Computed values

Calculations on monoclinic ordered PtGe0.25Si0.75 in Cm (+2.25% [100]/[001] shear strain) with PBEsol yield an electronic density of states near the Fermi level (within about 0.4 eV) of 0.248 states/eV per atom, a strain energy of 2.354 meV/atom and a shear stress component of 2.184 GPa.